r²SCAN+rVV10 gives initially clean GaAs(110) after adsorption of 5.9 Br atoms per nm² (1.35 nm² surface cell) (remark: a rebuilt layer, which a real surface needn't reach; from a provisional projection) a mean Br-Ga ICOHP for added bromine bonded to 2 Ga of -4.03 eV and a mean Br-Ga bond order (ICOBI) for added Br bonded to 2 Ga of 0.61.